{"formula": "clean TiN(100) vs. amorphous Si3N4 (4.3 NH2/nm², 4.3 NH/nm²)", "case": "initial uptake of (1-ethyl-1,4-cyclohexadiene)(ethylbenzene)ruthenium with no inhibitor, at 10 Pa precursor", "xc": "transition-state theory on r2SCAN+rVV10 (no better than guessing on published processes)", "remark": "this method missed its lab check on sticking probabilities; first steps on ideal surfaces, not a film's selectivity; one patch of a glass that a learned potential made; the slab has a lower form; this approach missed its lab check on selectivity; uptake on Si3N4 is rough; uptake on TiN(100) may be too low", "lg of the uptake rate on TiN(100) relative to that on Si3N4, at 250 °C": 7.9, "lg of the uptake rate on TiN(100) relative to that on Si3N4, at 350 °C": 6.2}